Relaxed structures from a DFT study of one Mg atom on free-standing monolayer 1H-WSe2 with two neighbouring empty Se columns

They can include metastable forms and reference structures, such as a clean host or a free molecule. Learned potentials proposed many of the starting structures, and made any amorphous part.

A slab (MgSe50W27), relaxed in r2SCAN+rVV10:
78
Lattice="14.8463 8.5715 0 -14.8463 8.5715 0 0 0 17" pbc="T T F"
Se 12.528 7.313 6.627
Se -2.434 4.199 6.707
Se -5.765 4.301 6.705
Se -10.85 7.127 6.74
Se -4.112 7.15 6.72
Se -0.825 7.108 6.74
Se 2.448 7.076 6.741
Se 5.764 7.104 6.728
Se -7.458 7.157 6.721
Se 9.112 7.164 6.705
Se -9.175 9.985 6.748
Se -5.772 10.024 6.726
Se 0.824 10.009 6.736
Se 4.122 9.975 6.72
Se 7.44 9.989 6.704
Se 10.807 10.033 6.687
Se -2.435 10.053 6.727
Se -7.426 12.849 6.724
Se 5.778 12.845 6.717
Se -4.037 12.932 6.725
Se 2.48 12.896 6.716
Se -0.687 13.027 6.735
Se 0.765 4.104 6.775
Se 4.047 4.186 6.758
Se -12.727 9.759 6.789
W 13.94 8.621 8.204
W -2.334 2.272 8.348
W 10.806 8.141 8.338
W -7.423 5.239 8.375
W -4.105 5.22 8.373
W -0.837 5.167 8.399
W 2.422 5.159 8.417
W 5.747 5.19 8.387
W 9.108 5.264 8.367
W -12.57 7.801 8.435
W -9.133 8.078 8.393
W -5.78 8.102 8.378
W -2.465 8.116 8.384
W 0.818 8.079 8.395
W 4.111 8.063 8.387
W 7.445 8.085 8.372
W -10.869 10.847 8.417
W -7.454 10.944 8.383
W 5.786 10.932 8.377
W -4.093 11.003 8.377
W -0.787 11.038 8.384
W 2.486 10.953 8.386
W 9.097 10.963 8.359
W 4.131 13.796 8.397
W -2.359 13.976 8.355
W 1.004 14.003 8.393
W 0.54 2.211 8.452
Se -2.457 4.185 10.042
Se -5.761 4.289 10.03
Se -7.442 7.148 10.041
Se -4.117 7.141 10.034
Se -0.838 7.116 10.046
Se 5.78 7.112 10.034
Se 9.14 7.171 10.019
Se 12.601 7.39 10.002
Se -9.138 9.982 10.041
Se -5.765 10.024 10.03
Se 0.822 10.013 10.043
Se 4.131 9.978 10.046
Se 7.456 9.99 10.032
Se 10.808 10.028 10.01
Se -2.445 10.055 10.037
Se 5.796 12.835 10.049
Se -7.406 12.857 10.033
Se -4.031 12.95 10.007
Se -0.715 13.043 10.028
Se 0.747 4.164 10.091
Se 4.079 4.203 10.05
Se -10.794 7.11 10.075
Se 2.455 7.1 10.058
Se -12.617 9.818 10.106
Se 2.488 12.876 10.062
Mg 0.384 16.047 10.373

A slab (MgSe50W27), relaxed in r2SCAN+rVV10:
78
Lattice="14.8463 8.5715 0 -14.8463 8.5715 0 0 0 17" pbc="T T F"
Se -2.224 15.762 6.628
Se 0.768 4.177 6.739
Se 4.079 4.2 6.747
Se -5.745 4.276 6.733
Se -2.417 4.269 6.713
Se -7.474 7.149 6.738
Se -0.811 7.149 6.714
Se 2.49 7.101 6.719
Se 5.817 7.128 6.725
Se -4.126 7.151 6.716
Se 9.204 7.178 6.725
Se -5.792 10.008 6.725
Se -2.455 10.017 6.701
Se 0.864 9.995 6.703
Se 4.157 10.002 6.718
Se 7.511 10.003 6.725
Se 10.958 10.03 6.733
Se -7.411 12.855 6.722
Se -4.065 12.878 6.704
Se -0.733 12.91 6.686
Se 2.439 12.931 6.706
Se 5.764 12.869 6.737
Se 2.105 1.236 6.789
Se -10.89 7.178 6.773
Se -9.178 9.98 6.755
W -0.388 16.329 8.208
W -2.373 13.855 8.337
W 0.821 13.981 8.348
W 3.978 2.301 8.415
W -2.2 2.438 8.39
W 0.488 2.352 8.436
W -7.42 5.236 8.392
W -4.098 5.245 8.383
W -0.812 5.247 8.395
W 2.449 5.19 8.392
W 5.772 5.211 8.381
W -9.147 8.085 8.414
W -5.788 8.097 8.383
W -2.465 8.113 8.374
W 0.847 8.091 8.373
W 4.147 8.082 8.376
W 7.504 8.092 8.376
W 10.947 8.108 8.355
W -7.458 10.95 8.384
W 5.818 10.945 8.382
W 9.187 10.939 8.383
W -4.101 10.973 8.369
W -0.783 10.964 8.357
W 2.489 10.973 8.37
W -5.712 13.823 8.366
W 4.077 13.83 8.397
W -12.64 7.928 8.452
Se 4.096 4.233 10.04
Se -5.743 4.273 10.04
Se 2.49 7.12 10.039
Se 5.819 7.134 10.029
Se -4.119 7.157 10.042
Se -0.812 7.17 10.046
Se 9.222 7.172 10.006
Se -9.147 9.998 10.048
Se -5.776 10.017 10.031
Se -2.446 10.029 10.03
Se 0.855 10.004 10.028
Se 4.147 10.003 10.032
Se 7.506 9.994 10.035
Se 10.96 9.999 10.028
Se -7.394 12.868 10.031
Se -4.045 12.897 10.018
Se -0.736 12.912 10.009
Se 2.418 12.918 10.04
Se 5.766 12.855 10.043
Se -2.124 15.782 10.004
Se 2.215 1.304 10.105
Se 0.78 4.236 10.074
Se -2.432 4.287 10.06
Se -10.845 7.132 10.09
Se -7.449 7.144 10.054
Mg -0.765 0.884 10.372

A slab (MgSe50W27), relaxed in r2SCAN+rVV10:
78
Lattice="14.8463 8.5715 0 -14.8463 8.5715 0 0 0 17" pbc="T T F"
Se 0.994 0.643 6.665
Se 0.756 4.18 6.738
Se -2.442 4.344 6.727
Se 5.827 7.139 6.748
Se -10.881 7.191 6.736
Se -4.136 7.19 6.742
Se -0.813 7.174 6.743
Se 9.219 7.199 6.749
Se -5.78 10.039 6.749
Se -2.446 10.037 6.733
Se 0.869 9.993 6.732
Se 4.164 9.994 6.738
Se 7.515 10.019 6.746
Se -4.034 12.904 6.736
Se -0.714 12.906 6.72
Se 2.463 12.908 6.724
Se -2.209 15.765 6.654
Se 4.08 4.192 6.794
Se -5.753 4.307 6.759
Se 7.452 4.308 6.754
Se 2.493 7.086 6.761
Se -7.487 7.184 6.773
Se -9.178 10.014 6.794
Se 10.952 10.069 6.769
Se 5.772 12.875 6.752
W -0.321 16.289 8.234
W 0.289 2.412 8.41
W -2.275 2.566 8.448
W 2.452 5.163 8.429
W 5.78 5.231 8.409
W -7.429 5.255 8.414
W -4.119 5.297 8.415
W -0.825 5.28 8.424
W -12.616 7.779 8.419
W -9.178 8.127 8.436
W -5.791 8.135 8.41
W -2.468 8.137 8.405
W 0.847 8.097 8.405
W 4.158 8.082 8.402
W 7.513 8.11 8.398
W 10.951 8.133 8.38
W -7.44 10.969 8.413
W -4.09 10.996 8.4
W -0.77 10.968 8.394
W 2.505 10.959 8.397
W 5.818 10.951 8.402
W 9.172 10.97 8.413
W -5.692 13.847 8.391
W 4.089 13.832 8.409
W -2.333 13.861 8.381
W 0.87 13.923 8.393
W 4.065 2.349 8.518
Se 2.177 1.293 9.917
Se 9.231 7.195 10.029
Se -4.03 12.919 10.047
Se -2.143 15.794 10.045
Se 0.759 4.229 10.102
Se -5.759 4.306 10.069
Se 4.119 4.268 10.107
Se 7.469 4.322 10.055
Se -2.463 4.382 10.123
Se -10.855 7.132 10.121
Se 2.494 7.111 10.061
Se 5.835 7.149 10.057
Se -7.468 7.173 10.066
Se -4.134 7.202 10.075
Se -0.813 7.194 10.079
Se -9.105 10.018 10.115
Se -5.764 10.046 10.065
Se -2.441 10.047 10.064
Se 0.868 10.003 10.061
Se 4.16 9.998 10.06
Se 7.502 10.01 10.061
Se 10.92 10.026 10.072
Se -0.715 12.905 10.062
Se 2.458 12.894 10.077
Se 5.769 12.862 10.063
Mg -0.93 0.922 10.346

A slab (MgSe50W27), relaxed in r2SCAN+rVV10:
78
Lattice="14.8463 8.5715 0 -14.8463 8.5715 0 0 0 17" pbc="T T F"
Se -2.429 4.352 6.743
Se 4.18 4.363 6.687
Se -9.011 10.008 6.68
Se -5.706 10.027 6.735
Se -4.021 12.891 6.748
Se -0.711 12.894 6.739
Se -2.264 15.766 6.732
Se 0.766 0.544 6.791
Se -5.761 4.331 6.773
Se 7.501 4.334 6.754
Se -0.774 7.116 6.784
Se 2.504 7.08 6.805
Se -7.486 7.195 6.797
Se -4.108 7.18 6.76
Se 5.85 7.212 6.752
Se 9.199 7.211 6.76
Se -10.976 7.281 6.811
Se -2.401 10.008 6.761
Se 0.884 9.985 6.777
Se 4.157 10.022 6.768
Se 7.489 10.067 6.764
Se 10.906 10.061 6.784
Se 2.462 12.923 6.772
Se 5.735 12.927 6.791
Se 0.812 4.038 6.861
W 4.422 2.57 8.392
W 2.553 5.132 8.447
W -7.432 5.272 8.435
W -4.122 5.295 8.437
W 5.827 5.305 8.399
W -5.76 8.145 8.418
W -2.437 8.104 8.434
W 0.86 8.081 8.444
W 4.176 8.109 8.429
W 10.893 8.136 8.416
W -9.181 8.203 8.425
W 7.515 8.154 8.414
W -7.36 10.958 8.389
W -4.057 10.976 8.409
W -0.753 10.965 8.431
W 2.509 10.969 8.44
W 5.8 10.989 8.433
W 9.15 10.998 8.429
W -2.34 13.832 8.415
W -5.671 13.858 8.399
W 0.844 13.895 8.444
W -0.487 16.25 8.448
W 0.064 2.276 8.514
W -2.327 2.576 8.455
W -0.794 5.222 8.467
W -12.779 7.72 8.517
W 4.057 13.895 8.457
Se -7.339 12.901 10.044
Mg 2.538 2.01 10.146
Se -5.765 4.326 10.094
Se 4.234 4.357 10.144
Se -0.787 7.149 10.111
Se 2.519 7.095 10.078
Se -7.476 7.209 10.054
Se -4.122 7.194 10.098
Se 5.863 7.193 10.077
Se 9.192 7.197 10.056
Se -10.901 7.265 10.147
Se -5.722 10.043 10.076
Se -2.421 10.021 10.087
Se 0.876 9.992 10.101
Se 4.165 10.014 10.1
Se 7.492 10.049 10.086
Se 10.89 10.04 10.085
Se -9.013 10.055 10.118
Se -4.035 12.889 10.063
Se -0.734 12.895 10.12
Se 2.455 12.912 10.122
Se 5.753 12.912 10.091
Se -2.314 15.738 10.106
Se 0.812 4.121 10.165
Se -2.461 4.355 10.16
Se 0.555 0.419 10.32

A slab (MgSe50W27), relaxed in r2SCAN+rVV10:
78
Lattice="14.8463 8.5715 0 -14.8463 8.5715 0 0 0 17" pbc="T T F"
Se -5.531 9.919 6.737
Se 0.744 0.516 6.753
Se -5.747 4.29 6.831
Se -2.445 4.298 6.773
Se 4.01 4.351 6.847
Se -4.037 7.111 6.822
Se -0.768 7.127 6.84
Se 2.479 7.216 6.8
Se -10.904 7.279 6.835
Se 5.792 7.313 6.76
Se -8.866 9.889 6.772
Se -2.363 10.009 6.834
Se 0.869 10.04 6.832
Se 10.861 10.011 6.841
Se 4.133 10.09 6.835
Se 7.475 10.057 6.84
Se -0.748 12.929 6.809
Se 2.439 12.966 6.814
Se -2.303 15.766 6.816
Se 0.765 4.081 6.864
Se -7.38 7.137 6.868
Se 9.132 7.149 6.866
Se -7.53 12.789 6.925
Se -4.078 12.882 6.857
Se 5.744 12.93 6.85
W 0.019 2.251 8.5
Mg 2.776 2.252 8.5
W -2.37 2.537 8.5
W -7.397 5.237 8.5
W -4.094 5.233 8.5
W -0.835 5.198 8.5
W 2.36 5.373 8.5
W 5.659 5.566 8.5
W -12.781 7.725 8.5
W -9.099 8.079 8.5
W -5.64 8.085 8.5
W -2.403 8.089 8.5
W 0.868 8.136 8.5
W 7.451 8.15 8.5
W 10.851 8.11 8.5
W 4.136 8.18 8.5
W -7.07 10.68 8.5
W -4.016 10.939 8.5
W -0.749 10.999 8.5
W 2.482 11.032 8.5
W 5.792 11.011 8.5
W 9.139 10.975 8.5
W -9.442 11.585 8.5
W -5.772 13.793 8.5
W -2.373 13.848 8.5
W 0.828 13.923 8.5
W 4.048 13.905 8.5
W -0.492 16.3 8.5
Se 0.765 4.081 10.136
Se -7.38 7.137 10.132
Se 9.132 7.149 10.134
Se -7.53 12.789 10.075
Se -4.078 12.882 10.143
Se 0.744 0.516 10.247
Se -5.747 4.29 10.169
Se -2.445 4.298 10.227
Se 4.01 4.351 10.153
Se -4.037 7.111 10.178
Se -0.768 7.127 10.16
Se 2.479 7.216 10.201
Se -10.904 7.279 10.165
Se 5.792 7.312 10.24
Se -8.866 9.889 10.228
Se -2.363 10.009 10.166
Se 0.869 10.04 10.168
Se 10.861 10.011 10.159
Se 4.133 10.09 10.165
Se 7.475 10.057 10.16
Se -0.748 12.929 10.191
Se 5.745 12.93 10.15
Se 2.439 12.966 10.186
Se -2.303 15.766 10.184
Se -5.531 9.919 10.263

A slab (Se50W27), relaxed in r2SCAN+rVV10:
77
Lattice="14.8463 8.5715 0 -14.8463 8.5715 0 0 0 17" pbc="T T F"
Se 1.159 0.715 6.775
Se 0.733 4.214 6.817
Se -2.454 4.322 6.83
Se -10.815 7.107 6.789
Se 4.055 4.166 6.914
Se -5.759 4.298 6.866
Se 7.449 4.3 6.885
Se 2.476 7.085 6.885
Se 5.814 7.115 6.88
Se -7.467 7.174 6.878
Se -4.133 7.191 6.87
Se -0.829 7.186 6.864
Se 9.226 7.189 6.887
Se -9.216 9.999 6.914
Se 0.845 10.006 6.875
Se 4.151 9.974 6.866
Se 7.5 9.991 6.863
Se -5.777 10.052 6.879
Se -2.443 10.071 6.876
Se 10.932 10.058 6.898
Se 5.793 12.835 6.862
Se 2.467 12.884 6.857
Se -3.99 12.96 6.901
Se -0.687 12.976 6.87
Se -2.067 15.903 6.857
W 0.281 2.448 8.477
W -2.237 2.535 8.534
W 2.427 5.145 8.537
W -7.422 5.245 8.526
W 5.76 5.2 8.534
W -4.126 5.274 8.528
W -0.848 5.272 8.527
W -12.539 7.698 8.477
W -9.179 8.086 8.528
W -5.792 8.136 8.53
W -2.47 8.149 8.533
W 0.832 8.095 8.536
W 4.145 8.065 8.531
W 7.507 8.096 8.527
W 10.96 8.158 8.519
W 2.501 10.948 8.53
W 5.818 10.925 8.524
W -7.46 10.959 8.532
W -4.086 11.018 8.536
W -0.773 11.017 8.54
W 9.151 10.966 8.528
W 4.12 13.793 8.517
W -5.697 13.851 8.531
W -2.266 13.97 8.539
W 0.929 13.963 8.535
W -0.249 16.575 8.488
W 3.937 2.276 8.586
Se 1.929 1.126 10
Se 0.72 4.188 10.211
Se 4.064 4.19 10.195
Se -5.76 4.298 10.187
Se -2.462 4.323 10.225
Se 7.45 4.3 10.182
Se -10.838 7.102 10.221
Se 2.477 7.088 10.183
Se 5.821 7.121 10.182
Se -7.47 7.168 10.177
Se -4.135 7.188 10.192
Se -0.829 7.179 10.2
Se 9.232 7.2 10.163
Se 12.77 7.374 10.157
Se -9.189 9.99 10.184
Se 0.852 10.008 10.195
Se 4.157 9.978 10.19
Se 7.499 9.994 10.188
Se -5.778 10.05 10.188
Se -2.444 10.067 10.197
Se 10.925 10.051 10.178
Se 5.788 12.838 10.182
Se 2.477 12.884 10.197
Se -3.994 12.963 10.168
Se -0.687 12.983 10.214
